* an O vacancy with 2 N in place of 2 O beside it near the interface of orthorhombic Hf0.5Zr0.5O2(100) on amorphous Al2O3, 0.0 Å into the amorphous Al2O3 from interface 1: HISS (remark: one site in one model; involves a charge at which two N have bonded as N2 or its anion; the defect moves or rebonds away from this site; includes a wider rearrangement of the stack; the same calculation in HSE06 missed its lab check) position of the +2/0 level above the valence-band top of orthorhombic Hf0.5Zr0.5O2 4.20 eV